First-principles data

α-cristobalite SiO2(101) with 4.9 Q3 silanols (single Si-OH) per nm², reaction O-H* + CrCp2 → O-Cr(C5H5)* + CpH (first ligand exchange), 1.63 nm² supercell by RPBE//r2SCAN+rVV10 (remark: not checked against measurements) → E_ads before reaction (negative = bound) 0.22 eV, E_rxn (separated products vs. separated reactants) 0.92 eV, ΔE_rxn from the separated reactants to the separated products, at the most favourable site found 0.57 eV, reaction energy ΔE, separated reactants → adsorbed products (before desorption) 0.71 eV, desorption energy of the volatile product 0.21 eV
hydrogen-passivated Ge(100)-2×1 surface with one hydrogen atom on each dimer atom, etch step (*Ge)2(*GeH)Ge(CH3) + HF(g) → (*Ge)2GeF(CH3) + *GeH2 (HF breaking the Ge-Ge dimer bond), cell area 1.28 nm² by HSE06-D3(BJ)//r2SCAN+rVV10 (remark: not checked against measurements) → adsorption energy E_ads before reaction (negative = exothermic) -0.17 eV, ΔE (separated reactants → product) -0.25 eV
Si(001)-(2×1):H surface, apart from the reacting sites, reaction PH2C(CH3)3(g) → PH2* + C(CH3)3* (dissociative adsorption) at neighbouring atoms of two dimers in one row (bare Si and bare Si), 2.36 nm² supercell by HSE06-D3(BJ)//r2SCAN+rVV10 (remark: not checked against measurements) → E_ads before reaction (negative = bound) -1.78 eV, reaction energy ΔE, separated reactants → product -2.97 eV
amorphous Si3N4 with 4.3 NH2 and 4.3 NH per nm², etch step (*N)3Si(NH2) + HF(g) → (*N)3SiF + NH3(g) (HF replacing NH2, with a neighbouring group of the surface as the proton's relay), at the Si that starts bonded to N at 1.72, N at 1.75, N at 1.77 and N at 1.77 Å, whose 1.72 Å bond breaks, 1.16 nm² cell by HSE06-D3(BJ)//r2SCAN+rVV10 (remark: not checked against measurements; one patch of a glass that a learned potential made; one site of one small amorphous model; the surface is metastable, as it has a lower form) → adsorption energy E_ads before reaction (negative = exothermic) -0.94 eV